We ran rev-vdW-DF2 on atomic H adsorbed on Si-terminated PtSi(011) (axes b < a < c) precovered with 7.6 F per nm² (1.58 nm² cell) (remark: the surface itself rearranges; the layer rearranges into a lower form than its reference; an adsorbed state may be short-lived; the layer has a lower arrangement that the search missed; may include a further rebuilding of the surface) and found that its shortest bond from adsorbate H to surface Pt is 1.59 Å.